First-principles data

Compound	Symmetry	Method	Energy of formation [eV per atom]
C15H12CdN4O4	P-1, #2	r2SCAN+rVV10	-0.25
RhTi2Se6	C2/m	r2SCAN+rVV10	-1.01
CaPt5Sb	R-3, #148	r2SCAN	-0.59
CrCo2Ru	P4/mmm	r2SCAN	0.10
Pd4Sc5Zn	P4/mmm, #123	r2SCAN	-0.81
HgZnNiF6	P-31c	r2SCAN+U	-2.16
Bi2Pt2Y7	Imm2, #44	r2SCAN	-0.93
Mn3P2Sr	C2/m, #12	r2SCAN	-0.70
CsMgScI6	P312	r2SCAN+rVV10	-1.41
CdC4N2H4Cl2	C2/m, #12	r2SCAN+rVV10	-0.33
C8H5F3N2	P3_2, #145	r2SCAN+rVV10	-0.38
AcAs4Ba2Pa	P2/m, #10	r2SCAN+rVV10	-1.46
MnPd3Ge2	Pnma	r2SCAN	-0.47
Br3ClH2Pr2	P3m1, #156	r2SCAN+rVV10	-1.84
AgCu(SO4)2	R-3	r2SCAN+U	-1.14
Sc2TiCo2	Immm	r2SCAN	-0.18